Calculated properties

With RPBE//rev-vdW-DF2, we obtain for CH₂C(CH₂)NC adsorbed on Ni-terminated δ-Ni₂Si(100) (axes b < a < c) precovered with 8.6 SiCl per nm² (1.05 nm² of surface per periodic cell) (remark: the same calculation in rev-vdW-DF2 missed its lab check on clean surfaces; the layer has a lower arrangement that the search missed) a formation energy referenced to gas-phase CH₄, NH₃ and H₂ of 9.09 eV.
With optB88-vdW//rev-vdW-DF2, we obtain for NH2 adsorbed on Ir(100) (remark: the same calculation in rev-vdW-DF2 missed its lab check) a formation energy relative to NH₃(g) and H₂(g) of -1.08 eV.
With optB88-vdW//rev-vdW-DF2, we obtain for C₂H₅ adsorbed on Mo(110) in the presence of 1.7 preadsorbed ethylbenzene molecules per nm² (1.75 nm² cell, PhEt: ethylbenzene) (remark: the same calculation in rev-vdW-DF2 missed its lab check on clean surfaces; the search may have missed a lower arrangement of the layer) a formation energy relative to CH₄(g) and H₂(g) of 0.62 eV.
With HSE06, we obtain for interstitial H near the interface of pseudomorphic Ge on Si(001) (6.8 Å into the Si from interface 1, bonded to 2 Si at charge +1, bonded to 1 Si at charge -1, Fermi level at the VBM of Ge, against H2 molecules) (remark: one site in one model; not checked against measurements) a formation energy (q = +1) of 1.84 eV, a formation energy (q = 0) of 1.81 eV and a formation energy (q = -1) of 1.46 eV.
Calculations on interstitial O near the interface of amorphous Al2O3 on amorphous InGaZn4O7 (6.7 Å into the amorphous InGaZn4O7 from interface 1, bonded to 2 O at charge +2, bonded to 1 Ga + 1 In + 2 Zn at charge -2, Fermi level at the VBM of amorphous InGaZn4O7, against O2 molecules) with HISS (remark: one site in one model; not checked against measurements) yield a formation energy (q = +2) of -1.95 eV, a formation energy (q = +1) of -0.65 eV, a formation energy (q = 0) of 0.54 eV, a formation energy (q = -1) of 3.11 eV and a formation energy (q = -2) of 4.65 eV.
Calculations on the Al(CH₃)₂ adsorbate on the Al₃Sc(111) slab with mixed Al–Sc termination and a pre-existing adlayer of 8.6 CH₃ units per nm² (1.16 nm² of surface per periodic cell) with r2SCAN+rVV10//rev-vdW-DF2 (remark: the same calculation in rev-vdW-DF2 missed its lab check on clean surfaces) yield an energy of formation from Al(s), CH₄(g) and H₂(g) of 1.62 eV and a ΔΔE_ads vs. clean surface (positive = weaker binding) of 1.29 eV.
With rev-vdW-DF2, we obtain for Al(N(CH3)2)(Me-amd) adsorbed on Al-terminated Ni2Al3(10-11) (Me-amd: N,N'-dimethylacetamidinate) (remark: this method missed its lab check) a reaction energy to form it from solid aluminum and gaseous CH₄, NH₃ and H₂ of 2.83 eV.
With HSE06, we obtain for an O-vacancy defect close to the Al₂O₃-on-InP(001) interface (InP termination: In) (5.8 Å into the amorphous Al2O3 from interface 2, the lower cation-terminated (001) face of InP against Al2O3, at a site bonded to 3 Al, Fermi level at the VBM of InP, against O2 molecules) (remark: one site in one model; a nearby site is lower; a lower state of another sort isn't counted; not converged with the cell's size; a lower structure may be missing; not checked against measurements) a formation energy (q = +2) of 4.09 eV.
With optB88-vdW//rev-vdW-DF2, we obtain for Rh(CH2CHCHCH2)Cp adsorbed on Rh(211) precovered with 7.3 CO per nm² (1.78 nm² of surface per periodic cell) (remark: the same calculation in rev-vdW-DF2 missed its lab check on clean surfaces) a formation energy (against Rh(CH2CHCHCH2)Cp(g)) of -3.19 eV.
Calculations on SiH₃SiH₂ on silicon-terminated tetragonal WSi₂(112) with a pre-existing N(CH₃)₂ coverage of 4.0 per nm² (1.24 nm² of surface per periodic cell) with RPBE//rev-vdW-DF2 (remark: the same calculation in rev-vdW-DF2 missed its lab check on clean surfaces) yield a formation energy relative to SiH₄(g) and H₂(g) of 0.67 eV and a ΔΔE_ads vs. clean surface (positive = weaker binding) of 1.08 eV.
With r²SCAN, we obtain for a near-interfacial V_Si center in a Si₂N₂O-on-Si(001) stack (0.9 Å into the Si from interface 1, at a site bonded to 2 N + 2 Si, Fermi level at the VBM of Si, against Si) (remark: one site in one model; a nearby site is lower; a lower state of another sort isn't counted; includes a wider rearrangement of the stack; its rebonding leaves an atom further out short of a bond; not checked against measurements) a formation energy (q = +2) of 4.04 eV and a formation energy (q = -2) of 5.67 eV.
Calculations on H_i near the Si₃N₄/GaN interfaces (polar faces of GaN) (at 2.7 Å from interface 1 into amorphous Si₃N₄ (GaN (0001), Ga face, against Si₃N₄), q = +2: bonded to 1 N, q = -1: bonded to 1 Si, E_F at the VBM of GaN, relative to the isolated H₂ molecule) with r²SCAN (remark: one site in one model; the H stays a proton, with its electrons on the stack's own atoms; not checked against measurements) yield a formation energy (q = 0) of 0.73 eV.
Calculations on Al-site Ta near the a-Al₂O₃/a-InGaZnO₄ interface (0.4 Å into the amorphous Al2O3 from interface 2, at a site bonded to 4 O, Fermi level at the VBM of amorphous InGaZnO4, against bcc Ta and fcc Al) with HSE06 (remark: one site in one model; includes a wider rearrangement of the stack; not converged with the cell's size; a hybrid's energy for a metal is a doubtful reference; not checked against measurements) yield a formation energy (q = +2) of -4.82 eV.
Calculations on interstitial H in the near-interface region of the Al₂O₃/In-terminated InAs(001) system (2.1 Å into the InAs from interface 2, the lower cation-terminated (001) face of InAs against Al2O3, bonded to 1 As at charge +1, bonded to 1 In at charge -1, Fermi level at the VBM of InAs, against H2 molecules) with r²SCAN (remark: one site in one model; includes a wider rearrangement of the stack; a charge may be bound only by the small cell; not checked against measurements) yield a formation energy (q = 0) of 1.11 eV.
With rev-vdW-DF2, we obtain for Ni(dmap) adsorbed on Al/Ni-terminated NiAl(110) precovered with 5.3 Al(CH3) per nm² (0.94 nm² cell, dmap: 1-dimethylamino-2-propoxide) (remark: this method missed its lab check on clean surfaces) an E_f [Ni(s)/CH₄(g)/H₂O(g)/NH₃(g)/H₂(g) references] of 4.03 eV and a ΔΔE_ads vs. clean surface (positive = weaker binding) of 0.59 eV.
With HSE06, we obtain for low-density a-InGaZnO₄ (5.53 g/cm³) with interstitial O (at a site where it rests at charge 0 as a peroxide ion, with O bonded to Zn at 2.06 Å, Ga at 2.28 Å, In at 2.38 Å, and O bonded to Zn at 2.01 Å, In at 2.19 Å, Fermi level at the conduction band minimum, against ½O2) (remark: a learned potential made the glass; not checked against measurements, and a related check on crystals missed; a single hole may be bound too weakly; one site in one model) a defect formation energy, q = -1 of -0.04 eV.
Calculations on interstitial O near the interface of ZrO2/SiO2 on Si(001) (0.6 Å into the Si from interface 1, the upper (001) face of Si against SiO2, bonded to 2 Si at charge 0, Fermi level at the VBM of Si, against O2 molecules) with HISS (remark: one site in one model; the defect moves or rebonds away from this site; not converged with the cell's size; not checked against measurements) yield a formation energy (q = 0) of -4.81 eV.
Calculations on CCHCH2CHCCHC adsorbed on Pt(111) with rev-vdW-DF2 (remark: this method missed its lab check) yield a formation energy relative to CH₄(g) and H₂(g) of 6.94 eV.
Calculations on an O interstitial near where SiO₂ meets the (11̄00) face of GaN (0.5 Å into the amorphous SiO2 from interface 1, bonded to 2 Si at charge 0, bonded to 2 Si at charge -2, Fermi level at the VBM of GaN, against O2 molecules) with r²SCAN (remark: one site in one model; the defect moves or rebonds away from this site; not checked against measurements) yield a formation energy (q = 0) of -1.42 eV and a formation energy (q = -1) of 1.08 eV.
With rev-vdW-DF2, we obtain for AlH(dmap) adsorbed on Ni(111) (dmap: 1-dimethylamino-2-propoxide) (remark: this method missed its lab check; some starts fell apart, so it may be short-lived) an E_f [Al(s)/CH₄(g)/H₂O(g)/NH₃(g)/H₂(g) references] of 2.34 eV.
Calculations on Al-site In near the a-Al₂O₃/a-In₃GaZn₂O₈ interface (2.3 Å into the amorphous Al2O3 from interface 1, at a site bonded to 4 O, Fermi level at the VBM of amorphous In3GaZn2O8, against tetragonal In and fcc Al) with HISS (remark: one site in one model; a hybrid's energy for a metal is a doubtful reference; not checked against measurements) yield a formation energy (q = 0) of 4.61 eV.
With optB88-vdW//rev-vdW-DF2, we obtain for SiHCH₃/HfSi(210) (Si termination, lattice parameters b < c < a) (remark: the same calculation in rev-vdW-DF2 missed its lab check) a formation energy referenced to gas-phase CH₄, SiH₄ and H₂ of -0.46 eV.
With r²SCAN, we obtain for an As vacancy near the interface of HfO2 on Ga-terminated GaAs(001) (1.8 Å into the GaAs from interface 1, the upper cation-terminated (001) face of GaAs against HfO2, at a site bonded to 4 Ga, Fermi level at the VBM of GaAs, against grey As) (remark: one site in one model; the defect moves or rebonds away from this site; not checked against measurements) a formation energy (q = -4) of 7.24 eV.
With r2SCAN+rVV10//rev-vdW-DF2, we obtain for AlH(acac) adsorbed on Al/Cu-terminated η2-CuAl(001) (axes b < c < a) (acac: acetylacetonate) (remark: the same calculation in rev-vdW-DF2 missed its lab check) a reaction energy to form it from solid aluminum and gaseous CH₄, H₂O and H₂ of 2.34 eV.